We ran GGA-PBEsol on a neutral interstitial nitrogen atom in trigonal Ta₂NbC₃ in P-3m1 (supercell size: 24 atoms, reference: pure elements) and found that its formation enthalpy is 3.91 eV.